Simulation summary

Formula; Symmetry; Case; Theory; Remark; Result
MoO₃; Cmcm; uniaxial strain ε = -0.5% along [010]; BEEF-vdW; doubtful: it relaxed to a cell whose proportions differ from the given one's by over 8%; "energy relative to the unstrained cell 0.110 meV/atom; uniaxial stress, positive in tension -0.109 GPa"
NaTaF₆; Fm-3m; +1% (111) biaxial strain; PET-OMat-S+D3(BJ) (machine-learned potential); -; "energy relative to the unstrained cell 0.275 meV/atom; mean in-plane stress, positive in tension 0.240 GPa"
Hg₂Ge₂PAs₃; C2; +1% equibiaxial strain in (001), other strain components zero; DFT-PBEsol; -; "energy relative to the unstrained cell 2.084 meV/atom; mean in-plane stress, positive in tension 1.444 GPa"
Ga7AlN4P4; P3m1; +3.38% shear strain between [0001] and [11-20]; OFR2; -; "energy relative to the unstrained cell 2.903 meV/atom; shear stress 1.761 GPa"